Calculated properties

Crystal & Symmetry & Functional & Formation energy from the elements [eV atom⁻¹] & experiment \\
\hline
TaAgGa & P4/nmm & PET-MAD-S 1.6 (machine-learned potential) & 0.0 & - \\
tetragonal N3TaTi2 & I4/mmm & SOGGA & -1.7 & - \\
tetragonal AsCaMg2N & P4/mmm & r²SCAN+D3(BJ) & -1.0 & - \\
monoclinic AlInSe2 & C2/c & DFT-PBEsol & -0.6 & - \\
orthorhombic ruthenium monosilicide (RuSi) & Cmcm & r²SCAN-L & 0.0 & RuSi (phase not stated): formation enthalpy -15.9 kcal/mol (298 K) \\
trigonal Ge3Si2Zr & P3m1 & DFT-r2SCAN & 0.2 & - \\
rhombohedral Al5As4In2P3 & R3m & DFT (LDA) & -0.4 & - \\
hexagonal AlGaLa & P6_3/mmc & PET-OMat-S (machine-learned potential) & -0.6 & - \\
tetragonal LaSc4 & I4/m & PET-MAD-S 1.6 (machine-learned potential) & 0.1 & - \\
orthorhombic Cs2K2Te4Ti & C222 & DFT-r2SCAN & -1.1 & - \\
monoclinic AuCoNa2O4 & Pm & DFT-PBEsol & -1.0 & - \\
La2In2Se5S & Cm & rVV10 & -1.2 & - \\
BeMgZn2Te4 & P-42m & DFT-PBEsol & -0.5 & - \\
orthorhombic AuPtRuTi & Pmmm & DFT-r2SCAN & -0.5 & - \\
monoclinic GaGeNaS2Se2 & C2 & SCAN & -0.7 & - \\
trigonal MgS4Se4Zn7 & P3m1 & PET-OMat-S (machine-learned potential) & -0.8 & - \\